{"formula": "β-Si3N4", "case": "Si on the N site, charge +2, spin 1/2, on the N site with 3 Si at a mean 1.73 Å, about C1 symmetry, nucleus: Si with 4 N at 1.71 to 1.87 Å, 2.91 Å from the atom with the most spin", "xc": "HSE06", "remark": "the isotropic part lacks core polarization", "principal ²⁹Si hyperfine value (smallest in size) [MHz]": -10.0, "principal ²⁹Si hyperfine value (middle in size) [MHz]": -10.6, "principal ²⁹Si hyperfine value (largest in size) [MHz]": -13.3}
{"formula": "diamond cubic Si", "case": "substitutional Cl dopant, charge +2, spin 1/2, about C2v symmetry, nucleus: Si with 4 Si at 2.35 to 2.37 Å, 3.54 Å from the atom with the most spin, mean of 2 alike", "xc": "HSE06", "remark": "the isotropic part lacks core polarization", "principal ²⁹Si hyperfine value (smallest in size) [MHz]": -13.7, "principal ²⁹Si hyperfine value (middle in size) [MHz]": -15.0, "principal ²⁹Si hyperfine value (largest in size) [MHz]": -17.3}